First-principles data

We ran r2SCAN+U on B₄FeLi₄Mn₃O₁₂ [P1] and found that its magnetic moment is 0.00 Bohr magnetons per atom.

When Cl₆MnSrTl₂ [R3̄] is calculated with r2SCAN+U+rVV10, the magnetic moment is 0.00 Bohr magnetons per atom.

We ran r2SCAN on Mo₂Ni₃Si [Amm2] and found that its magnetic moment is 0.10 Bohr magnetons per atom.

When Cr₂Ga₆Zr₃ [Pmmn] is calculated with r2SCAN, the magnetic moment is 0.00 Bohr magnetons per atom.